r²SCAN+rVV10 predicts that the reaction Hf* + 4 F* + 2 NH3(g) → Hf vacancy + HfF2(NH2)2(g) + 2 HF(g) at a top Hf atom (originally bonded to 6 F) on (100) HfF₄ surface (lateral cell area of 1.52 nm²) (remark: this method missed its lab check on which materials etch) has a net reaction energy per atom removed of 6.06 eV. r²SCAN+rVV10 predicts that Ti cluster with 2 atoms on Pt(111) (most stable structure found, including reactions with the surface) (remark: this method missed its lab check; includes a reaction with the surface; the program warned about an electronic state) has a binding energy per atom relative to isolated adatoms (positive = bound) of 0.42 eV, a reaction energy for cluster(N) → cluster(N−1) + isolated adatom, all adsorbed of 0.84 eV, an E/atom above the bulk metal of -2.20 eV and an energy released per atom on forming the adsorbed cluster from free gas-phase atoms (positive if exothermic) of 7.07 eV.